First-principles data

[HISS] single N2 molecule in an interstitial position in amorphous InGaZnO4, void-adjacent site where it sits as molecular N2 in charge state 0, neither N bonded to a metal, E_F at the CBM, relative to N2 gas (remark: a learned potential made the glass; not checked against measurements; without dispersion; one site in one model): formation energy (charge 0) = 1.38 eV